compound & case & method & remark & smallest-magnitude principal value of the ¹³C hyperfine tensor [MHz] & intermediate-magnitude principal value of the ¹³C hyperfine tensor [MHz] & largest-magnitude principal value of the ¹³C hyperfine tensor [MHz] & core-polarization contribution to the ¹³C isotropic hyperfine coupling constant [MHz] \\
\hline
4H-silicon carbide & H–P complex ($\mathrm{H_{i}}$–$\mathrm{P_{Si}}$), 4H polytype, charge +1, spin 1/2, on the hexagonal site of Si, about C3v symmetry, nucleus: C with 4 Si at 1.86 to 1.89 Å, 4.36 Å from the atom with the most spin, mean of 3 alike & HSE06 & this charge is never the stable one & 14.1 & 14.2 & 20.6 & -2.01 \\